Calculated properties

Calculations on trigonal Ge3N4(10-10) with an orthorhombic LaYO3(100) overlayer with r²SCAN+rVV10 yield an interfacial work of separation of 2.27 J/m2, a minimum interfacial distance of 1.75 Å and an interface dipole Δ of -1.24 eV.
With r²SCAN+rVV10, we obtain for hexagonal WC(10-10) with a cubic Y2C3(100) overlayer an interfacial work of separation of 2.83 J/m2, a minimum interfacial distance of 1.38 Å and a ΔΦ (Y2C3 relative to WC) of -2.54 eV.
With r²SCAN+rVV10, we obtain for P63/mmc Zn(0001) on P63/mmc BN(0001), fit 2 (remark: this method failed a lab check: work of separation) an interfacial work of separation of 0.441 J/m2.
Calculations on hexagonal Zr(0001) with a cubic YB6(111) overlayer with r²SCAN+rVV10 yield an interfacial work of separation of 3.38 J/m2, a minimum interfacial distance of 2.29 Å and a ΔΦ (YB6 relative to Zr) of 0.0314 eV.
Calculations on Fm-3m LiI(110) on Pm-3m Ca3BiN(110) with r²SCAN+rVV10 yield an interfacial work of separation of 0.610 J/m2, a minimum interfacial distance of 1.99 Å and an interface dipole Δ of 0.859 eV.
With r²SCAN+rVV10, we obtain for P4mm BaTiO3(110) on Pnma BaCu2Se2(100) an interfacial work of separation of 1.48 J/m2, a minimum interfacial distance of 2.51 Å and an interface dipole Δ of -0.209 eV.
With r²SCAN+rVV10, we obtain for rhombohedral RbLuS2(10-14) with a cubic KZnF3(110) overlayer an interfacial work of separation of 0.671 J/m2, a minimum interfacial distance of 2.16 Å and an interface dipole Δ of -0.125 eV.
Calculations on orthorhombic SiB3(110) with a cubic NiMnSb(110) overlayer with r²SCAN+rVV10 (remark: this method failed a lab check: work of separation) yield an interfacial work of separation of 2.33 J/m2.
Calculations on orthorhombic InBr(110) with an orthorhombic WTe2(001) overlayer with r²SCAN+rVV10 (remark: this method failed a lab check: work of separation) yield an interfacial work of separation of 0.284 J/m2.
Calculations on tetragonal PaAs2(001) with a cubic Co2FeAl(100) overlayer with r²SCAN+rVV10 yield an interfacial work of separation of 4.40 J/m2, a minimum interfacial distance of 2.38 Å and a ΔΦ (Co2FeAl relative to PaAs2) of -0.387 eV.
Calculations on cubic Ir(111) with an orthorhombic V2C(110) overlayer with r²SCAN+rVV10 yield an interfacial work of separation of 5.92 J/m2, a minimum interfacial distance of 2.27 Å and a ΔΦ (V2C relative to Ir) of -2.00 eV.
With r²SCAN+rVV10, we obtain for cubic HoAuSn(110) with a cubic SiGe(110) overlayer an interfacial work of separation of 2.04 J/m2, a minimum interfacial distance of 2.47 Å and an interface dipole Δ of 1.03 eV.